Calculated properties

crystal, symmetry, functional, calculated band-gap energy [eV]
AgPd5, C2/m, r2SCAN meta-GGA, 0.00
HfSn2S6, "C2/m, no. 12", vdW-DF-cx, 0.59
Ti5In2, "C2/m, no. 12", vdW-DF-C09, 0.00
gold monosulfide (AuS), "P6_3/mmc, no. 194", N12-SX, 0.00